First-principles data

[r2SCAN] HfRu3C in Pm-3m: shear modulus = 175 GPa, Young's modulus = 436 GPa
[r2SCAN] Sr2Pt2Al in Ibam: energy of formation = -0.86 eV per atom